Simulation summary

alpha-aluminum oxide, chlorine-for-oxygen substitution paired with a silicon-for-aluminum substitution, charge +1, spin 1/2, about C1 symmetry, nucleus: Al with 5 O at 1.78 to 2.01 Å and 1 Cl at 2.12 Å, 4.1 Å from the atom with the most spin by PBEsol on HSE06 geometries (remark: this charge is never the stable one; the isotropic part lacks core polarization) → isotropic ²⁷Al HFCC 26.1 MHz, b(²⁷Al) = (A_∥ − A_iso)/2 1.52 MHz
wurtzite aluminum nitride (P6₃mc), zirconium-for-aluminum substitution paired with an aluminum vacancy defect, charge +1, spin 3/2, about Cs symmetry, nucleus: Al with 4 N at 1.88 to 1.89 Å, 1.89 Å from the atom with the most spin, mean of 2 alike by HSE06 hybrid DFT (remark: the ground state is unsure; the isotropic part lacks core polarization) → isotropic ²⁷Al HFCC -8.47 MHz, b(²⁷Al) = (A_∥ − A_iso)/2 0.47 MHz